According to DFT (r2SCAN), S on N's site with added H near the interface of Al2O3 on GaN(0001) (4.1 Å into the GaN from interface 1, the Ga face, (0001), of GaN against Al2O3) (remark: one site in one model; its depth differs with its charge; not checked against measurements) has a passivation reaction energy relative to H2 molecules, with the Fermi level at GaN midgap (negative if exothermic) of 0.50 eV.

According to HISS, a V_O–2H complex near the Al2O3/As-terminated In0.5Ga0.5As(001) interface (1.0 Å into the amorphous Al2O3 from interface 1, the upper As-terminated (001) face of In0.5Ga0.5As against Al2O3) (remark: one site in one model; includes a wider rearrangement of the stack; not checked against measurements) has a passivation reaction energy relative to H2 molecules, with the Fermi level at In0.5Ga0.5As midgap (negative if exothermic) of 0.04 eV.

According to hybrid DFT (HSE06), Sn on Ga's site with added H near the interface of amorphous Al2O3 on amorphous InGaZnO4 (2.5 Å into the amorphous InGaZnO4 from interface 2) (remark: one site in one model; not checked against measurements) has a passivation reaction energy at the midgap Fermi level of amorphous InGaZnO4, chemical potential set by H2 molecules (negative if exothermic) of -1.60 eV.

According to DFT (r2SCAN), P on Si's site with added H near the interface of HfO2/SiO2 on Si(001) (2.1 Å into the Si from interface 1, the upper (001) face of Si against SiO2) (remark: one site in one model; includes a wider rearrangement of the stack; not checked against measurements) has a passivation reaction energy referenced to molecular H2 (E_F at Si mid-gap, negative = exothermic) of -0.68 eV.